## fluorinated wurtzite ZnO(10-10) (F coverage 11.9 nm⁻²), surface Zn atom (bonded to 2 F and 2 O, and to Cl of the adsorbate; 1.2 Å below the adsorbate-free surface's top heavy atom) beside reacted AlCl3 (split into AlCl2 (on F and O) and Cl (on Zn)), coverage 0.75 per nm²
PBEsol ΔSCF on r²SCAN+rVV10 geometries results
remark: its lab check passed, but had no case like this; the surface is metastable, as it has a lower form; other products may be lower
XPS chemical shift of Zn 2p3/2 from the substrate component: 0.40 eV